{"compound": "Ca₃Ni₂O₆", "space_group": "R3̄c", "method": "r2SCAN meta-GGA", "maximum local spin moment [μ_B]": 1.640}
{"compound": "K2NiF4-type K₂MnF₄", "system": "-0.75% uniaxial strain parallel to [110]", "method": "PBEsol+U", "maximum local spin moment [μ_B]": 4.624, "observed": "unstrained K2MnF4 (tetragonal, I4/mmm): ordered moment 4.5 μB (for Mn, neutron diffraction)"}
{"compound": "K₂NaMnAs₂", "space_group": "Ibam", "method": "GGA-PBE", "maximum local spin moment [μ_B]": 3.690}
{"compound": "LiCrRhO4", "space_group": "Imma", "method": "PBE+U", "maximum local spin moment [μ_B]": 2.920}
{"compound": "Cd₂MnSeTe₂", "space_group": "Imm2", "system": "-3% equibiaxial strain in (001)", "method": "r2SCAN meta-GGA", "maximum local spin moment [μ_B]": 4.286}
{"compound": "FeB₂O₄F", "space_group": "P1", "method": "r2SCAN meta-GGA", "maximum local spin moment [μ_B]": 4.150}
{"compound": "Mn2TeSe", "space_group": "P3m1", "system": "spins alternating (11-20) planes", "method": "GGA-PBE", "maximum local spin moment [μ_B]": 3.948}
{"compound": "Li4Mn3GaO8", "space_group": "C2", "method": "PBE+U", "maximum local spin moment [μ_B]": 3.850}